First-principles data

| compound | case | theory | remark | result |
|---|---|---|---|---|
| the gas-phase dissociative ionization e⁻ + Zr(iPr)Cl3 → Zr(iPr)Cl2⁺ + Cl + 2 e⁻ | - | CCSD(T)//ωB97X-D3(BJ) | not checked against measurements | thermodynamic threshold (T = 0 K) 11.66 eV |
| fluorinated bixbyite Y₂O₃(111), F areal density 3.1 × 10¹⁴ cm⁻² | reaction Y* + CO(g) → Y(CO)* at a top Y atom (originally bonded to 3 O and 3 F), surface unit cell of 1.94 nm² | ωB97M-V//r²SCAN+rVV10 | not checked against measurements; a state may be metastable | ligand-uptake reaction energy -0.19 eV |